Calculated properties

| crystal | space group | method | unit-cell parameter a [Å] | lattice parameter c [Å] | calculated density [g/cm3] | nearest-neighbor distance averaged over all atoms [Å] |
|---|---|---|---|---|---|---|
| Mg2Zn2SSeTe2 | P4mm | rev-vdW-DF2 | 3.917 | 11.54 | 5.115 | 2.628 |